Computed values

compound & space group & system & method & density of states within about 0.4 eV of the Fermi level [states/eV per atom] \\
\hline
Al$_4$NPAs$_2$ & Pmm2, No. 25 & neutral missing As atom (VAs), 32-atom simulation cell & DFT-PBEsol & 0.166 \\